First-principles data

At the DFT-r2SCAN level, SrCo₂Ga₃ (Cmcm) shows a formation energy from the elements of -0.33 eV atom⁻¹. At the B3LYP level, YGa3Al8P12 (P1) shows a formation energy from the elements of -0.86 eV atom⁻¹. At the DFT-r2SCAN level, Zr₃SiO (Cmcm) shows a formation energy from the elements of -1.64 eV atom⁻¹. At the DFT-r2SCAN level, SrAg2SiS4 (I-42m) shows a formation energy from the elements of -1.02 eV atom⁻¹. At the DFT-r2SCAN level, K3NpO4(O2) (P21/c) shows a formation energy from the elements of -2.15 eV atom⁻¹. At the DFT-r2SCAN level, Ti₂CrRh (P4/mmm) (non-spin-polarized) shows a formation energy from the elements of -0.43 eV atom⁻¹. At the DFT-r2SCAN level, KCu₂VSe₄ (Ama2) shows a formation energy from the elements of -0.82 eV atom⁻¹. At the HSEsol level, Cd₂₃Be₆GeSe₃₀ (P1) shows a formation energy from the elements of -0.72 eV atom⁻¹. At the r2SCAN+U level, In₁₁TiMo₁₂O₄₈ (P1) shows a formation energy from the elements of -2.01 eV atom⁻¹. According to DFT-HSE06, Li₈TaNb₇O₂₄ (R3) has a formation energy from the elements of -2.68 eV atom⁻¹. At the DFT-r2SCAN level, CrB-type NbB (Cmcm) (non-spin-polarized) shows a formation energy from the elements of -0.85 eV atom⁻¹. At the r2SCAN+rVV10 level, orthorhombic ZnGeN₂ shows a formation energy from the elements of -0.38 eV atom⁻¹.